DFT results

compound & space group & functional & remark & result \\
\hline
Ca2HgP2 & I4/mmm, no. 139 & BLYP & - & volume per atom 28.9 Å3/atom \\
NaAgPtCl6 & P312, no. 149 & HSE06 & - & calculated energy gap 2.55 eV \\
ordered Zn0.75Hg0.25Se & Amm2, no. 38 & Stillinger-Weber (force field) & - & highest phonon frequency at q = 0 for the cell used in the calculation 365.6 1/cm; excess enthalpy over a mechanical mixture of P42/mnm HgSe and P42/mnm ZnSe 8.568 meV/atom \\
NaO3 & P2_1, no. 4 & HSE06 & doubtful: it relaxed to a cell whose proportions differ from the given one's by over 8%; without LO-TO splitting & top zone-centre optical mode 1135 1/cm \\